Calculated properties

HSE predicts that a Si dangling bond (backed by two Si and one O) with B in place of the Si near the interface of HfSiO4 on Si(001) (0.7 Å into the Si from interface 1, the upper (001) face of Si against HfSiO4) (remark: one site in one model; shallow levels aren't counted; a nearby site is lower; a lower state of another sort isn't counted; includes a wider rearrangement of the stack; the carrier is trapped on other atoms nearby) has an equilibrium trap charge state with E_F at E_v of Si of 1 e and a stable charge state at the Si CBM of 0.00 e.